Calculated properties

We ran r²SCAN ΔSCF on r²SCAN+rVV10 geometries on a surface Ir atom (bonded to 9 Ir, and to Cl of the adsorbate; 0.1 Å above the adsorbate-free surface's top heavy atom; one of 2 alike) beside intact adsorbed TaCl5 on pristine Ir(111) (coverage 0.98 × 10¹⁴ cm⁻²) (remark: its lab check passed, but had no case like this) and found that its E_B(Ir 4f7/2) (E_F = 0, calibrated to one experimental line) is 60.61 eV, its Ir 4f7/2 binding energy shift relative to the substrate peak is -0.20 eV, its initial-state Ir 4f7/2 chemical shift referenced to the substrate signal is -0.25 eV and its Ir 4f7/2 final-state shift vs. the substrate line is 0.05 eV.